First-principles data

Crystal, Symmetry, Method, Result
Mn4Co8Al2SnSi, "C2/m, no. 12", DFT (PBEsol), mean Sn–neighbor distance (8 nearest neighbors) 2.535 Å; mean Si–neighbor distance (8 nearest neighbors) 2.391 Å
Y3Sn3Ge, "Cmcm, no. 63", r2SCAN meta-GGA, mean Sn–neighbor distance (8 nearest neighbors) 3.125 Å